Simulation summary

orthorhombic Ni$_{2}$Si (space group Pnma), Cl in an interstitial position, energetically preferred site, Cl with 4 Ni and 2 Si neighbors / r2SCAN / shortest chlorine-nickel distance 2.14 Å / shortest chlorine-silicon distance 2.21 Å / separation of the chlorine atom from the closest ideal Cl-neighboring silicon lattice site 1.60 Å